Compound, Symmetry, Method, Result
TaHf2AlB8, P6/mmm, r²SCAN, theoretical band-gap energy 0.00 eV
Li2CuPS4, I-4, SCAN+rVV10, m_h* (harmonic average over directions) 1.336 mₑ